{"compound": "gaseous Hf(NH2)(NMe2)", "system": "name: amido(dimethylamido)hafnium", "method": "binary-encounter-Bethe (BEB) theory on G0W0 levels//ωB97X-D3(BJ)", "remark": "not checked against measurements", "⟨σ_ion v⟩ for Maxwellian electrons at kT_e = 2 eV [m³/s]": 2.9e-15, "⟨σ_ion v⟩ for Maxwellian electrons at kT_e = 3 eV [m³/s]": 1.2e-14, "⟨σ_ion v⟩ for Maxwellian electrons at kT_e = 5 eV [m³/s]": 4.6e-14, "⟨σ_ion v⟩ for Maxwellian electrons at kT_e = 10 eV [m³/s]": 1.7e-13}
{"compound": "gaseous AlCl(OiPr)", "system": "name: chloro(isopropoxo)aluminium", "method": "binary-encounter-Bethe (BEB) theory on G0W0 levels//ωB97X-D3(BJ)", "remark": "not checked against measurements", "⟨σ_ion v⟩ for Maxwellian electrons at kT_e = 2 eV [m³/s]": 4.3e-16, "⟨σ_ion v⟩ for Maxwellian electrons at kT_e = 3 eV [m³/s]": 3.5e-15, "⟨σ_ion v⟩ for Maxwellian electrons at kT_e = 5 eV [m³/s]": 2.3e-14, "⟨σ_ion v⟩ for Maxwellian electrons at kT_e = 10 eV [m³/s]": 1.2e-13}
{"compound": "gaseous RuF3(NH2)", "system": "name: amidotrifluororuthenium", "method": "binary-encounter-Bethe (BEB) theory on G0W0 levels//ωB97X-D3(BJ)", "remark": "not checked against measurements; a ground state's spin is unsure", "⟨σ_ion v⟩ for Maxwellian electrons at kT_e = 2 eV [m³/s]": 9.7e-17, "⟨σ_ion v⟩ for Maxwellian electrons at kT_e = 3 eV [m³/s]": 1.1e-15, "⟨σ_ion v⟩ for Maxwellian electrons at kT_e = 5 eV [m³/s]": 9.3e-15, "⟨σ_ion v⟩ for Maxwellian electrons at kT_e = 10 eV [m³/s]": 6e-14}
{"compound": "gaseous NiH2", "system": "name: nickel dihydride", "method": "binary-encounter-Bethe (BEB) theory on G0W0 levels//ωB97X-D3(BJ)", "remark": "not checked against measurements; a ground state's spin is unsure", "⟨σ_ion v⟩ for Maxwellian electrons at kT_e = 2 eV [m³/s]": 1.2e-16, "⟨σ_ion v⟩ for Maxwellian electrons at kT_e = 3 eV [m³/s]": 1e-15, "⟨σ_ion v⟩ for Maxwellian electrons at kT_e = 5 eV [m³/s]": 6.2e-15, "⟨σ_ion v⟩ for Maxwellian electrons at kT_e = 10 eV [m³/s]": 3e-14}
{"compound": "gaseous AsH(SiH3)", "system": "name: hydrido(silyl)arsenic", "method": "binary-encounter-Bethe (BEB) theory on G0W0 levels//ωB97X-D3(BJ)", "remark": "not checked against measurements", "⟨σ_ion v⟩ for Maxwellian electrons at kT_e = 2 eV [m³/s]": 4.1e-16, "⟨σ_ion v⟩ for Maxwellian electrons at kT_e = 3 eV [m³/s]": 3.1e-15, "⟨σ_ion v⟩ for Maxwellian electrons at kT_e = 5 eV [m³/s]": 1.8e-14, "⟨σ_ion v⟩ for Maxwellian electrons at kT_e = 10 eV [m³/s]": 8.2e-14}
{"compound": "gaseous VCl3I", "system": "name: trichloroiodovanadium", "method": "binary-encounter-Bethe (BEB) theory on Hartree-Fock orbitals with an ωB97M-V threshold", "remark": "not checked against measurements; its ionization threshold is unsure", "⟨σ_ion v⟩ for Maxwellian electrons at kT_e = 2 eV [m³/s]": 3.2e-16, "⟨σ_ion v⟩ for Maxwellian electrons at kT_e = 3 eV [m³/s]": 3e-15}
{"compound": "gaseous ZrH", "system": "name: zirconium monohydride", "method": "binary-encounter-Bethe (BEB) theory on G0W0 levels//ωB97X-D3(BJ)", "remark": "not checked against measurements; a ground state's spin is unsure", "⟨σ_ion v⟩ for Maxwellian electrons at kT_e = 2 eV [m³/s]": 2.2e-15, "⟨σ_ion v⟩ for Maxwellian electrons at kT_e = 3 eV [m³/s]": 9.3e-15, "⟨σ_ion v⟩ for Maxwellian electrons at kT_e = 5 eV [m³/s]": 3.3e-14, "⟨σ_ion v⟩ for Maxwellian electrons at kT_e = 10 eV [m³/s]": 1e-13}
{"compound": "gaseous Hf(NMe2)3(NSi2H6)", "system": "name: tris(dimethylamido)(disilylamido)hafnium", "method": "binary-encounter-Bethe (BEB) theory on Hartree-Fock orbitals with an ωB97M-V threshold", "remark": "not checked against measurements", "⟨σ_ion v⟩ for Maxwellian electrons at kT_e = 2 eV [m³/s]": 1e-15, "⟨σ_ion v⟩ for Maxwellian electrons at kT_e = 3 eV [m³/s]": 7.5e-15, "⟨σ_ion v⟩ for Maxwellian electrons at kT_e = 5 eV [m³/s]": 4.7e-14, "⟨σ_ion v⟩ for Maxwellian electrons at kT_e = 10 eV [m³/s]": 2.5e-13}
{"compound": "gaseous In(SH)", "system": "name: (sulfanyl)indium", "method": "binary-encounter-Bethe (BEB) theory on G0W0 levels//ωB97X-D3(BJ)", "remark": "not checked against measurements", "⟨σ_ion v⟩ for Maxwellian electrons at kT_e = 2 eV [m³/s]": 7.3e-16, "⟨σ_ion v⟩ for Maxwellian electrons at kT_e = 3 eV [m³/s]": 4.4e-15, "⟨σ_ion v⟩ for Maxwellian electrons at kT_e = 5 eV [m³/s]": 2.1e-14, "⟨σ_ion v⟩ for Maxwellian electrons at kT_e = 10 eV [m³/s]": 8.6e-14}
{"compound": "gaseous LaCl3(OMe2)", "system": "name: trichloro(dimethyl ether)lanthanum", "method": "binary-encounter-Bethe (BEB) theory on G0W0 levels//ωB97X-D3(BJ)", "remark": "not checked against measurements", "⟨σ_ion v⟩ for Maxwellian electrons at kT_e = 2 eV [m³/s]": 5.8e-16, "⟨σ_ion v⟩ for Maxwellian electrons at kT_e = 3 eV [m³/s]": 5.1e-15, "⟨σ_ion v⟩ for Maxwellian electrons at kT_e = 5 eV [m³/s]": 3.3e-14, "⟨σ_ion v⟩ for Maxwellian electrons at kT_e = 10 eV [m³/s]": 1.7e-13}
{"compound": "gaseous GeCl3(StBu)", "system": "name: (tert-butanethiolato)trichlorogermane", "method": "binary-encounter-Bethe (BEB) theory on G0W0 levels//ωB97X-D3(BJ)", "remark": "not checked against measurements", "⟨σ_ion v⟩ for Maxwellian electrons at kT_e = 2 eV [m³/s]": 5.5e-16, "⟨σ_ion v⟩ for Maxwellian electrons at kT_e = 3 eV [m³/s]": 5.1e-15, "⟨σ_ion v⟩ for Maxwellian electrons at kT_e = 5 eV [m³/s]": 3.7e-14, "⟨σ_ion v⟩ for Maxwellian electrons at kT_e = 10 eV [m³/s]": 2e-13}
{"compound": "gaseous CuF2", "system": "name: copper difluoride", "method": "binary-encounter-Bethe (BEB) theory on G0W0 levels//ωB97X-D3(BJ)", "remark": "not checked against measurements", "⟨σ_ion v⟩ for Maxwellian electrons at kT_e = 2 eV [m³/s]": 2.4e-17, "⟨σ_ion v⟩ for Maxwellian electrons at kT_e = 3 eV [m³/s]": 3.5e-16, "⟨σ_ion v⟩ for Maxwellian electrons at kT_e = 5 eV [m³/s]": 3.6e-15, "⟨σ_ion v⟩ for Maxwellian electrons at kT_e = 10 eV [m³/s]": 2.5e-14}
{"compound": "gaseous Hf(NMe2)3(OAc)", "system": "name: (acetato)tris(dimethylamido)hafnium", "method": "binary-encounter-Bethe (BEB) theory on G0W0 levels//ωB97X-D3(BJ)", "remark": "not checked against measurements", "⟨σ_ion v⟩ for Maxwellian electrons at kT_e = 2 eV [m³/s]": 1.5e-15, "⟨σ_ion v⟩ for Maxwellian electrons at kT_e = 3 eV [m³/s]": 9.7e-15, "⟨σ_ion v⟩ for Maxwellian electrons at kT_e = 5 eV [m³/s]": 5.6e-14, "⟨σ_ion v⟩ for Maxwellian electrons at kT_e = 10 eV [m³/s]": 2.8e-13}
{"compound": "gaseous Sc(vinyl)Cl2", "system": "name: dichloro(vinyl)scandium", "method": "binary-encounter-Bethe (BEB) theory on G0W0 levels//ωB97X-D3(BJ)", "remark": "not checked against measurements", "⟨σ_ion v⟩ for Maxwellian electrons at kT_e = 2 eV [m³/s]": 3.6e-16, "⟨σ_ion v⟩ for Maxwellian electrons at kT_e = 3 eV [m³/s]": 3.3e-15, "⟨σ_ion v⟩ for Maxwellian electrons at kT_e = 5 eV [m³/s]": 2.2e-14, "⟨σ_ion v⟩ for Maxwellian electrons at kT_e = 10 eV [m³/s]": 1.1e-13}
{"compound": "gaseous Hf(NEtMe)2", "system": "name: bis(ethylmethylamido)hafnium", "method": "binary-encounter-Bethe (BEB) theory on G0W0 levels//ωB97X-D3(BJ)", "remark": "not checked against measurements", "⟨σ_ion v⟩ for Maxwellian electrons at kT_e = 2 eV [m³/s]": 3.5e-15, "⟨σ_ion v⟩ for Maxwellian electrons at kT_e = 3 eV [m³/s]": 1.5e-14, "⟨σ_ion v⟩ for Maxwellian electrons at kT_e = 5 eV [m³/s]": 6.4e-14, "⟨σ_ion v⟩ for Maxwellian electrons at kT_e = 10 eV [m³/s]": 2.5e-13}
{"compound": "gaseous MnBr(CO)3", "system": "name: bromotricarbonylmanganese", "method": "binary-encounter-Bethe (BEB) theory on G0W0 levels//ωB97X-D3(BJ)", "remark": "not checked against measurements", "⟨σ_ion v⟩ for Maxwellian electrons at kT_e = 2 eV [m³/s]": 4e-16, "⟨σ_ion v⟩ for Maxwellian electrons at kT_e = 3 eV [m³/s]": 3e-15, "⟨σ_ion v⟩ for Maxwellian electrons at kT_e = 5 eV [m³/s]": 1.9e-14, "⟨σ_ion v⟩ for Maxwellian electrons at kT_e = 10 eV [m³/s]": 9.8e-14}
{"compound": "gaseous CH3Br", "system": "name: bromomethane", "method": "binary-encounter-Bethe (BEB) theory on G0W0 levels//ωB97X-D3(BJ)", "remark": "not checked against measurements", "⟨σ_ion v⟩ for Maxwellian electrons at kT_e = 2 eV [m³/s]": 2.2e-16, "⟨σ_ion v⟩ for Maxwellian electrons at kT_e = 3 eV [m³/s]": 1.8e-15, "⟨σ_ion v⟩ for Maxwellian electrons at kT_e = 5 eV [m³/s]": 1.2e-14, "⟨σ_ion v⟩ for Maxwellian electrons at kT_e = 10 eV [m³/s]": 5.7e-14}
{"compound": "gaseous GaCl2(SMe)", "system": "name: dichloro(methanethiolato)gallium", "method": "binary-encounter-Bethe (BEB) theory on G0W0 levels//ωB97X-D3(BJ)", "remark": "not checked against measurements", "⟨σ_ion v⟩ for Maxwellian electrons at kT_e = 2 eV [m³/s]": 3.6e-16, "⟨σ_ion v⟩ for Maxwellian electrons at kT_e = 3 eV [m³/s]": 3.3e-15, "⟨σ_ion v⟩ for Maxwellian electrons at kT_e = 5 eV [m³/s]": 2.2e-14, "⟨σ_ion v⟩ for Maxwellian electrons at kT_e = 10 eV [m³/s]": 1.2e-13}
{"compound": "gaseous W(CO)5(N2)", "system": "name: pentacarbonyl(dinitrogen)tungsten", "method": "binary-encounter-Bethe (BEB) theory on G0W0 levels//ωB97X-D3(BJ)", "remark": "not checked against measurements", "⟨σ_ion v⟩ for Maxwellian electrons at kT_e = 2 eV [m³/s]": 1.1e-15, "⟨σ_ion v⟩ for Maxwellian electrons at kT_e = 3 eV [m³/s]": 6.2e-15, "⟨σ_ion v⟩ for Maxwellian electrons at kT_e = 5 eV [m³/s]": 3.2e-14, "⟨σ_ion v⟩ for Maxwellian electrons at kT_e = 10 eV [m³/s]": 1.6e-13}
{"compound": "gaseous FeI2(CO)3", "system": "name: tricarbonyldiiodoiron", "method": "binary-encounter-Bethe (BEB) theory on G0W0 levels//ωB97X-D3(BJ)", "remark": "not checked against measurements; a ground state's spin is unsure", "⟨σ_ion v⟩ for Maxwellian electrons at kT_e = 2 eV [m³/s]": 1.1e-15, "⟨σ_ion v⟩ for Maxwellian electrons at kT_e = 3 eV [m³/s]": 7.3e-15, "⟨σ_ion v⟩ for Maxwellian electrons at kT_e = 5 eV [m³/s]": 3.9e-14, "⟨σ_ion v⟩ for Maxwellian electrons at kT_e = 10 eV [m³/s]": 1.7e-13}
{"compound": "gaseous Sn(dmae)2", "system": "name: bis(2-dimethylaminoethoxo)tin", "method": "binary-encounter-Bethe (BEB) theory on G0W0 levels//ωB97X-D3(BJ)", "remark": "not checked against measurements", "⟨σ_ion v⟩ for Maxwellian electrons at kT_e = 2 eV [m³/s]": 1.5e-15, "⟨σ_ion v⟩ for Maxwellian electrons at kT_e = 3 eV [m³/s]": 9.8e-15, "⟨σ_ion v⟩ for Maxwellian electrons at kT_e = 5 eV [m³/s]": 5.5e-14, "⟨σ_ion v⟩ for Maxwellian electrons at kT_e = 10 eV [m³/s]": 2.7e-13}
{"compound": "gaseous Sn(NH2)", "system": "name: amidotin", "method": "binary-encounter-Bethe (BEB) theory on G0W0 levels//ωB97X-D3(BJ)", "remark": "not checked against measurements", "⟨σ_ion v⟩ for Maxwellian electrons at kT_e = 2 eV [m³/s]": 1.3e-15, "⟨σ_ion v⟩ for Maxwellian electrons at kT_e = 3 eV [m³/s]": 5.9e-15, "⟨σ_ion v⟩ for Maxwellian electrons at kT_e = 5 eV [m³/s]": 2.4e-14, "⟨σ_ion v⟩ for Maxwellian electrons at kT_e = 10 eV [m³/s]": 8.2e-14}
{"compound": "gaseous IrI4", "system": "name: iridium tetraiodide", "method": "binary-encounter-Bethe (BEB) theory on G0W0 levels//ωB97X-D3(BJ)", "remark": "not checked against measurements", "⟨σ_ion v⟩ for Maxwellian electrons at kT_e = 2 eV [m³/s]": 1.9e-15, "⟨σ_ion v⟩ for Maxwellian electrons at kT_e = 3 eV [m³/s]": 1.2e-14, "⟨σ_ion v⟩ for Maxwellian electrons at kT_e = 5 eV [m³/s]": 6.5e-14, "⟨σ_ion v⟩ for Maxwellian electrons at kT_e = 10 eV [m³/s]": 2.7e-13}
{"compound": "gaseous FeCl(CO)2", "system": "name: dicarbonylchloroiron", "method": "binary-encounter-Bethe (BEB) theory on G0W0 levels//ωB97X-D3(BJ)", "remark": "not checked against measurements; a ground state's spin is unsure", "⟨σ_ion v⟩ for Maxwellian electrons at kT_e = 2 eV [m³/s]": 4.2e-16, "⟨σ_ion v⟩ for Maxwellian electrons at kT_e = 3 eV [m³/s]": 2.9e-15, "⟨σ_ion v⟩ for Maxwellian electrons at kT_e = 5 eV [m³/s]": 1.7e-14, "⟨σ_ion v⟩ for Maxwellian electrons at kT_e = 10 eV [m³/s]": 8.6e-14}
{"compound": "gaseous WF2Cl", "system": "name: chlorodifluorotungsten", "method": "binary-encounter-Bethe (BEB) theory on G0W0 levels//ωB97X-D3(BJ)", "remark": "not checked against measurements", "⟨σ_ion v⟩ for Maxwellian electrons at kT_e = 2 eV [m³/s]": 2.9e-16, "⟨σ_ion v⟩ for Maxwellian electrons at kT_e = 3 eV [m³/s]": 2.2e-15, "⟨σ_ion v⟩ for Maxwellian electrons at kT_e = 5 eV [m³/s]": 1.4e-14, "⟨σ_ion v⟩ for Maxwellian electrons at kT_e = 10 eV [m³/s]": 7.1e-14}
{"compound": "gaseous MoCl3(PMe3)2", "system": "name: trichlorobis(trimethylphosphine)molybdenum", "method": "binary-encounter-Bethe (BEB) theory on G0W0 levels//ωB97X-D3(BJ)", "remark": "not checked against measurements", "⟨σ_ion v⟩ for Maxwellian electrons at kT_e = 2 eV [m³/s]": 2e-15, "⟨σ_ion v⟩ for Maxwellian electrons at kT_e = 3 eV [m³/s]": 1.3e-14, "⟨σ_ion v⟩ for Maxwellian electrons at kT_e = 5 eV [m³/s]": 7.5e-14, "⟨σ_ion v⟩ for Maxwellian electrons at kT_e = 10 eV [m³/s]": 3.5e-13}
{"compound": "gaseous AlMe2(hfac)", "system": "name: (hexafluoroacetylacetonato)dimethylaluminium", "method": "binary-encounter-Bethe (BEB) theory on G0W0 levels//ωB97X-D3(BJ)", "remark": "not checked against measurements", "⟨σ_ion v⟩ for Maxwellian electrons at kT_e = 2 eV [m³/s]": 3.1e-16, "⟨σ_ion v⟩ for Maxwellian electrons at kT_e = 3 eV [m³/s]": 3e-15, "⟨σ_ion v⟩ for Maxwellian electrons at kT_e = 5 eV [m³/s]": 2.3e-14, "⟨σ_ion v⟩ for Maxwellian electrons at kT_e = 10 eV [m³/s]": 1.4e-13}
{"compound": "gaseous Se(SMe)2", "system": "name: bis(methanethiolato)selenium", "method": "binary-encounter-Bethe (BEB) theory on G0W0 levels//ωB97X-D3(BJ)", "remark": "not checked against measurements", "⟨σ_ion v⟩ for Maxwellian electrons at kT_e = 2 eV [m³/s]": 9.6e-16, "⟨σ_ion v⟩ for Maxwellian electrons at kT_e = 3 eV [m³/s]": 6.4e-15, "⟨σ_ion v⟩ for Maxwellian electrons at kT_e = 5 eV [m³/s]": 3.5e-14, "⟨σ_ion v⟩ for Maxwellian electrons at kT_e = 10 eV [m³/s]": 1.6e-13}
{"compound": "gaseous Pt(PF3)4", "system": "name: tetrakis(trifluorophosphine)platinum", "method": "binary-encounter-Bethe (BEB) theory on G0W0 levels//ωB97X-D3(BJ)", "remark": "not checked against measurements", "⟨σ_ion v⟩ for Maxwellian electrons at kT_e = 2 eV [m³/s]": 4.1e-16, "⟨σ_ion v⟩ for Maxwellian electrons at kT_e = 3 eV [m³/s]": 3.3e-15, "⟨σ_ion v⟩ for Maxwellian electrons at kT_e = 5 eV [m³/s]": 2.4e-14, "⟨σ_ion v⟩ for Maxwellian electrons at kT_e = 10 eV [m³/s]": 1.5e-13}
{"compound": "gaseous Au(PH3)", "system": "name: (phosphine)gold", "method": "binary-encounter-Bethe (BEB) theory on G0W0 levels//ωB97X-D3(BJ)", "remark": "not checked against measurements", "⟨σ_ion v⟩ for Maxwellian electrons at kT_e = 2 eV [m³/s]": 1.3e-15, "⟨σ_ion v⟩ for Maxwellian electrons at kT_e = 3 eV [m³/s]": 6.2e-15, "⟨σ_ion v⟩ for Maxwellian electrons at kT_e = 5 eV [m³/s]": 2.8e-14, "⟨σ_ion v⟩ for Maxwellian electrons at kT_e = 10 eV [m³/s]": 1.1e-13}
{"compound": "gaseous Sn(NCO)4", "system": "name: tetrakis(isocyanato)tin", "method": "binary-encounter-Bethe (BEB) theory on G0W0 levels//ωB97X-D3(BJ)", "remark": "not checked against measurements", "⟨σ_ion v⟩ for Maxwellian electrons at kT_e = 2 eV [m³/s]": 1.8e-16, "⟨σ_ion v⟩ for Maxwellian electrons at kT_e = 3 eV [m³/s]": 2e-15, "⟨σ_ion v⟩ for Maxwellian electrons at kT_e = 5 eV [m³/s]": 1.7e-14, "⟨σ_ion v⟩ for Maxwellian electrons at kT_e = 10 eV [m³/s]": 1.1e-13}
{"compound": "gaseous CH2=CF", "system": "name: 1-fluorovinyl radical", "method": "binary-encounter-Bethe (BEB) theory on Hartree-Fock orbitals with an ωB97M-V threshold", "remark": "not checked against measurements; its ionization threshold is unsure", "⟨σ_ion v⟩ for Maxwellian electrons at kT_e = 2 eV [m³/s]": 9e-17, "⟨σ_ion v⟩ for Maxwellian electrons at kT_e = 3 eV [m³/s]": 7.7e-16}